Simulation summary

Formula & Space group & Case & Method & Remark & Result \\
\hline
(101) face of α-cristobalite (SiO2) bearing 4.9 single silanols (≡Si–OH) per square nanometre & - & reaction O-GaMe2* + glycol → O-GaMe(OCH2CH2OH)* + CH4 (co-reactant's ligand exchange; following O-H* + GaMe3 → O-GaMe2* + CH4; the grafted Ga is bonded to one O and one OH of the surface), cell area 1.63 nm² & transition-state theory on RPBE//r2SCAN+rVV10 & r2SCAN+rVV10 missed its lab check on barriers & log_10 k(100 °C) for barrier crossing by the adsorbed reactant (k in s⁻¹) -4.0; log_10 k(200 °C) for barrier crossing by the adsorbed reactant (k in s⁻¹) -0.6; log_10 k(300 °C) for barrier crossing by the adsorbed reactant (k in s⁻¹) 1.6; log_10 k(400 °C) for barrier crossing by the adsorbed reactant (k in s⁻¹) 3.2 \\
diamond-cubic Ge & Fd-3m & interstitial Ti, at the measured lattice, charge +1, spin 3/2, about Td symmetry, nucleus: Ge with 4 Ge at 2.45 Å, 6.19 Å from the atom with the most spin, mean of 12 alike & DD-PBE0 on HSE06 geometries & - & N↑ − N↓ in the atom's Voronoi cell 0.005 electrons \\
the reaction CH3OH* → CH3* + OH* on Ir(111) precovered with 2.5 Me-amd per nm² & - & 1.61 nm² cell, Me-amd: N,N'-dimethylacetamidinate & optB88-vdW//rev-vdW-DF2 & the same calculation in rev-vdW-DF2 missed its lab check on clean surfaces' barriers; a lower path, on which other bonds change too, may exist & transition-state energy relative to the adsorbed reactant 2.06 eV; reverse barrier height, Eb,rev, from products at infinite separation on the surface 2.10 eV; TS energy vs. gas-phase reactant 1.26 eV \\
Mo2C & Pbcn, No. 60 & sodium diffusing by the vacancy mechanism, substituting for Mo, with an Mo vacancy partner, cell setting a < c < b & RPBE on r2SCAN geometries & the same calculation in r2SCAN missed its lab check & diffusion activation energy at constant vacancy concentration 2.61 eV \\
the reaction RhF6* → RhF5* + F* on Si-terminated MnP-type RhSi(011) (axes b < a < c) precovered with 7.6 I per nm² & - & 1.58 nm² cell & harmonic transition-state theory on optB88-vdW//rev-vdW-DF2 & the same calculation in rev-vdW-DF2 missed its lab check on clean surfaces' barriers; the layer rearranges into a higher form than its reference, and a lower one may exist; any barrier to entering the layer is left out; may be too fast, as any rise to the separated fragments isn't counted & log10 of the unblocked reaction probability per gas-surface encounter at 300 °C (no blocking by the layer) 0.0 \\
decomposition of surface-bound HCOOH to surface-bound COOH and H on Ru(10-15) with 5.9 coadsorbed C2H5 per nm² & - & supercell area of 1.35 nm² & r2SCAN+rVV10//rev-vdW-DF2 & the same calculation in rev-vdW-DF2 missed its lab check on clean surfaces' barriers; the layer rearranges into a higher form than its reference, and a lower one may exist; the layer has a lower arrangement that the search missed; the search may have missed a lower arrangement of the layer & transition-state energy relative to the adsorbed reactant 0.61 eV \\
InAl3P4 & P-43m & interstitial Ru, an ordered alloy & HSE06 & a lower state may be missing; this method missed its lab check on levels & emission linewidth at room temperature for hole capture by the 0 charge state 0.29 eV \\
SiC & P63mc & Si on C's site at the Si core of the basal 90° Shockley partial, 4H polytype, Burgers vector 1/3⟨1-100⟩, line along ⟨11-20⟩, glide plane (0001), core structure: glide set, with the double-period reconstruction, one defect per 12.3 Å of line & r²SCAN & this method missed its lab check in Si & dislocation binding energy of the defect with charge 0, positive if attractive 2.36 eV; dislocation binding energy of the defect with charge +1, positive if attractive 2.74 eV \\
gas-phase dissociative ionization e⁻ + MoO2(NMe2) → MoO2 + NMe2⁺ (rearranged) + 2 e⁻ & - & - & r2SCAN-D4//ωB97X-D3(BJ) & not checked against measurements & thermodynamic threshold energy at 0 K 9.77 eV \\
rutile SnO2 & P42/mnm, No. 136 & zinc on the tin site (ZnSn), spin magnetic moments of 1 and 0 μB in charge states -1 and -2, respectively & r²SCAN & from an extrapolated curve; such values missed their lab check & E(q = -1, Req of q = -2) − E(q = -1, Req of q = -1) 0.43 eV; Huang–Rhys factor in charge state -1, starting from the geometry of charge state -2 7.6 \\
monoclinic HfO2 & P21/c, No. 14 & pair made of hydrogen at an interstitial site and tungsten on the hafnium site (H_{i}–W_{Hf}), net spin moment: 1 μB for charge +2, 2 μB for charge +1, metastable defect configuration for charge +1 & HSE06 & the pair isn't bound at some charges; such barriers missed their lab check, and real ones can be far lower & classical electron trapping barrier from configuration-coordinate potential energy curves, defect charge +2 before capture 0.55 eV; Marcus electron-capture barrier, q = +2 0.54 eV \\
a single Al adatom at a B step (with a triangular microfacet), with W in every second site of its edge, of Al(111) & - & - & transition-state theory on r2SCAN+rVV10 & this method missed its lab check on barriers; the added element's arrangement is assumed; only a scale, as the barrier is under 3 kT & on-terrace surface-diffusion hopping rate per path at 25 °C 1.7e+12 s⁻¹; on-terrace surface-diffusion hopping rate per path at 100 °C 1.8e+12 s⁻¹; on-terrace surface-diffusion hopping rate per path at 250 °C 1.9e+12 s⁻¹; on-terrace surface-diffusion hopping rate per path at 400 °C 2e+12 s⁻¹ \\
protolytic elimination of HBr from SiBr3F + HF to form SiBr2F2 in the gas phase & - & - & r2SCAN-D4//ωB97X-D3(BJ) & - & ΔH of reaction at 298 K -63.5 kJ mol⁻¹ \\
wurtzite GaN & P63mc, No. 186 & pair made of silicon on the gallium site and lithium on the gallium site (SiGa–LiGa), charge 0, spin 1/2, about Cs symmetry, nucleus: Li with 3 N at 1.95 to 2.02 Å, part of the defect, 2.47 Å from the atom with the most spin & PBEsol on HSE06 geometries & - & ⁷Li isotropic hyperfine coupling constant -2.65 MHz; axial component b of the ⁷Li hyperfine tensor (A∥ = A_iso + 2b) 1.47 MHz; ⁷Li quadrupole coupling constant (QCC) -0.32 MHz; N↑ − N↓ in the atom's Voronoi cell 0.017 electrons \\
reaction Ni(EtCp)2* → Ni(EtCp)* + (EtCp)* on Ni/Si-terminated NiSi(111) precovered with 3.9 I per nm² & - & supercell area of 1.54 nm² & r2SCAN+rVV10//rev-vdW-DF2 & the same calculation in rev-vdW-DF2 missed its lab check on clean surfaces' barriers; the barrier may be too high, as the path starts above the reactants' lowest state; any barrier to entering the layer is left out & TS energy vs. gas-phase reactant -0.36 eV \\
a-In-Ga-O (cation ratio In:Ga = 1:2) & - & Ga atom (bonded to 5 O; 2.70 Å from the defect) at interstitial H (charge -1; as a hydroxyl; nearest metals Ga at 2.4 Å, Ga at 2.4 Å, Ga at 2.5 Å, Ga at 2.7 Å and In at 2.9 Å) & HSE06 on r2SCAN geometries & such values missed their lab check; a learned potential made the glass; metals trap two of the electrons, and in HSE06 such forms are almost never as stable as charge +1; includes a lasting rearrangement of the glass & nuclear quadrupole coupling constant C_Q of ⁷¹Ga -13.6 MHz \\
gas-phase product complex Ta(N(CH3)2)Br4·Al(N(CH3)2)2Br from the ligand exchange TaBr5 + Al(N(CH3)2)3 & - & calculated as a singlet & ωB97M-V//ωB97X-D3(BJ) & not checked against measurements & ΔH_298 with respect to the isolated reactants -223.1 kJ mol⁻¹ \\
BAs (F-43m) with C on 6.25% of the B sites (2.3×10²¹ cm⁻³) & - & periodic array of neutral dopants, at the undoped r2SCAN lattice, no spin-orbit coupling & r²SCAN & not checked against measurements & free-electron-to-donor ratio n/ND 1 \\
perovskite SrZrO3 with 1 Zn for Zr and 2 La for Sr in 8 formula units & - & lowest arrangement found, stress-free, space group P1, pseudocubic axes a ≤ b ≤ c & r2SCAN+rVV10 & not checked against measurements; includes local shifts around the defects & average Zr polar off-centering along a 0.002 angstrom; average polar displacement of Zr along b 0.010 angstrom; average polar shift of Zr in the c direction 0.010 angstrom \\
(100) silicon with a 2×1 dimer reconstruction and every dimer atom singly Cl-terminated & - & etch step Cl(g) → Cl (on the site's own Si), with the surface's Ge-Si parted (the first reaction of Cl• near the Si-Si back bond of (*Ge)(*Si)SiCl2; once the site has reacted with 1 Cl2; Ge in place of one of the site's Si neighbours), cell area 1.18 nm² & HSE06-D3(BJ)//r2SCAN+rVV10 & this method missed its lab check on barriers; another bond may react more easily; includes the strain of a crowded layer; its electronic state is in doubt; semilocal DFT tends to lower or remove radicals' barriers & intrinsic activation barrier (referenced to the adsorbed reactants) 0.15 eV; reverse barrier height 2.41 eV \\
tetragonal SrTiO3 & I4/mcm & Ni on Ti's site, net spin 0 μB at charge 0 and 1 μB at charge -1 & HSE06 & one charge is never the lowest (negative U); depends on the cell's size; may include a distortion of the host itself & mass-weighted lattice relaxation ΔQ between the 0 and -1 charge states 2.22 amu^½ Å; peak atomic displacement for the 0/-1 charge-state pair 0.21 angstrom \\
diamond (C) & - & magnesium on a lattice site (MgC), spin magnetic moments of 2 and 1 μB in charge states 0 and -1, respectively & HISS & - & mass-weighted lattice relaxation ΔQ between the 0 and -1 charge states 0.48 amu^½ Å; peak atomic displacement for the 0/-1 charge-state pair 0.08 angstrom \\
rutile TiO2, clean (110) surface & - & ordered monolayer of the thiol C10H5F17S (R-SH → RS* + H*, R = 1H,1H,2H,2H-perfluorodecyl, H* on a surface anion), 1-molecule cell, 2.61 molecules/nm² & BEEF-vdW on rev-vdW-DF2 geometries & not checked against measurements; sensitive to the slab's thickness & energy change per molecule on reaction of the gas with the uncoated surface (negative if energy is released) -1.27 eV \\
a-InGaZnO4 with 6.9 surface OH sites per nm² & - & band of the Hf-O stretch of OH bonded to Ga and Hf (one mode per cell) at the reacting site after the step O-H* + HfCl4 → O-HfCl3* + HCl, 1.2 nm² surface cell & rev-vdW-DF2 & one small patch, and a learned potential made the glass; the product may have lower forms & average bond length for the stretching mode 2.143 angstrom \\